compound, space group, system, functional, remark, result
Ir7NiGe4, "C2/m, No. 12", -, DFT (PBEsol), -, "near-Fermi-level density of states (DOS, window half-width ≈ 0.4 eV) 0.597 states/eV per atom"
ZrTa2, "P63/mmc, No. 194", "hafnium atom occupying a tantalum lattice site (6-fold site), 1 in 24", r2SCAN+D3(BJ), -, "near-Fermi-level density of states (DOS, window half-width ≈ 0.4 eV) 1.452 states/eV per atom"
inverse trirutile WV2O6, -, "iridium atom occupying a vanadium lattice site, 1 in 8", vdW-DF2, -, "near-Fermi-level density of states (DOS, window half-width ≈ 0.4 eV) 0.420 states/eV per atom; spin polarisation of the electronic states near the Fermi level 81.47 %; net spin magnetisation per cell 13.8 μ_B; maximum atom-resolved spin moment 1.742 μ_B"
La4PtSeS2, P2/m, "Te substituting for Se, 1 in 4", mBEEF, -, "near-Fermi-level density of states (DOS, window half-width ≈ 0.4 eV) 0.698 states/eV per atom"
Y6RhIn2, "P-62m, No. 189", -, DFT-LDA, -, "near-Fermi-level density of states (DOS, window half-width ≈ 0.4 eV) 1.370 states/eV per atom"
Mg2Sc2Au2AgZn, "P-4m2, No. 115", "neutral vacant magnesium site, 32-atom cell", DFT (PBEsol), -, "near-Fermi-level density of states (DOS, window half-width ≈ 0.4 eV) 0.561 states/eV per atom"
BaRh2Zn2, "I4/mmm, No. 139", "lanthanum atom occupying a barium lattice site, 1 in 5", DFT (PBEsol), -, "near-Fermi-level density of states (DOS, window half-width ≈ 0.4 eV) 0.463 states/eV per atom"
Zr3Ti3GaSb2, "P-62m, No. 189", "neutral antimony interstitial, 27-atom cell", HSE06 hybrid DFT, -, "near-Fermi-level density of states (DOS, window half-width ≈ 0.4 eV) 0.448 states/eV per atom"
Ca2Rh3AlSi4, P-4m2, "neutral Ca interstitial, 30-atom cell", r2SCAN+SOC, -, "near-Fermi-level density of states (DOS, window half-width ≈ 0.4 eV) 0.410 states/eV per atom"
CaYNi2As2, "P63/mmc, No. 194", "neutral calcium antisite on the arsenic site, 36-atom cell", r2SCAN meta-GGA, -, "near-Fermi-level density of states (DOS, window half-width ≈ 0.4 eV) 0.466 states/eV per atom"
SrCa11, "P4/mmm, No. 123", -, DFT-LDA, -, "near-Fermi-level density of states (DOS, window half-width ≈ 0.4 eV) 1.214 states/eV per atom"
BaPdSnSi2, "I4mm, No. 107", -, SCAN, -, "near-Fermi-level density of states (DOS, window half-width ≈ 0.4 eV) 0.329 states/eV per atom"
Ir5Rh3, "P4/mmm, No. 123", "silver atom occupying a rhodium lattice site (site 2 of 2), 8.33% Ag", MN15-L, -, "near-Fermi-level density of states (DOS, window half-width ≈ 0.4 eV) 1.075 states/eV per atom"
Ta5Pt3, "Cmmm, No. 65", -, HSE06 hybrid DFT, -, "near-Fermi-level density of states (DOS, window half-width ≈ 0.4 eV) 0.562 states/eV per atom"
RuPt4Cu2Al, P4/mmm, "neutral Cu vacancy (next to 8 Pt and 4 Ru), 32-atom cell", SOGGA, -, "near-Fermi-level density of states (DOS, window half-width ≈ 0.4 eV) 0.974 states/eV per atom"
ferric oxide (Fe2O3), "R-3c, No. 167", "bromine atom occupying an oxygen lattice site, 1 in 24", DFT (PBEsol), -, "near-Fermi-level density of states (DOS, window half-width ≈ 0.4 eV) 0.764 states/eV per atom; spin polarisation of the electronic states near the Fermi level -68.69 %; maximum atom-resolved spin moment 0.923 μ_B"
NbPtSi, "Pnma, No. 62", "zinc atom occupying a platinum lattice site, 1 in 8", HISS, -, "near-Fermi-level density of states (DOS, window half-width ≈ 0.4 eV) 0.339 states/eV per atom"
Sc10Ga3Bi3, "P-62m, No. 189", "neutral scandium interstitial, 32-atom cell", r2SCAN meta-GGA, -, "near-Fermi-level density of states (DOS, window half-width ≈ 0.4 eV) 0.856 states/eV per atom"
ZrNi4In, "F-43m, No. 216", "cobalt atom occupying a nickel lattice site, 1 in 16", DFT (PBEsol), -, "near-Fermi-level density of states (DOS, window half-width ≈ 0.4 eV) 0.856 states/eV per atom"
Pd7Cu4In, "P-1, No. 2", -, r2SCAN+rVV10, "doubtful: the average over energy may be far from the value at the Fermi level itself, and can even change the other way", "near-Fermi-level density of states (DOS, window half-width ≈ 0.4 eV) 0.524 states/eV per atom"
LaAg2Al3, "P6/mmm, No. 191", "neutral vacant silver site, 36-atom cell", r2SCAN meta-GGA, -, "near-Fermi-level density of states (DOS, window half-width ≈ 0.4 eV) 0.307 states/eV per atom"
Ti2Sn3Se10, "P-1, No. 2", "iodine atom occupying a selenium lattice site (site 2 of 5), 1 in 20", rVV10, -, "near-Fermi-level density of states (DOS, window half-width ≈ 0.4 eV) 0.357 states/eV per atom"
V5W11, "P4/mmm, No. 123", "neutral vacant vanadium site (site 1 of 3), 32-atom cell", SOGGA, -, "near-Fermi-level density of states (DOS, window half-width ≈ 0.4 eV) 0.629 states/eV per atom"
V6WO12, "R-3, No. 148", -, r2SCAN meta-GGA, -, "near-Fermi-level density of states (DOS, window half-width ≈ 0.4 eV) 0.297 states/eV per atom; spin polarisation of the electronic states near the Fermi level 99.84 %; maximum atom-resolved spin moment 1.603 μ_B"